Computed values

TaMo3 (Imma), spin-orbit: if heavy by the Boltzmann equation for a metal (r²SCAN, scaled by Ziman's formula, with PBEsol's spin-orbit correction) -> phonon contribution to the electrical resistivity at 77 K (Ziman formula) 0.64 micro-ohm cm
In₃Te₄ (R3̄m, No. 166), spin-orbit: if heavy by the Boltzmann equation for a metal (r²SCAN, scaled by Ziman's formula, with PBEsol's spin-orbit correction) -> phonon contribution to the electrical resistivity at 77 K (Ziman formula) 22.83 micro-ohm cm
Sb₃Sc₄Se (Cmmm, No. 65) by the Boltzmann equation for a metal (r²SCAN, scaled by Ziman's formula, with PBEsol's spin-orbit correction) -> phonon contribution to the electrical resistivity at 77 K (Ziman formula) 3.07 micro-ohm cm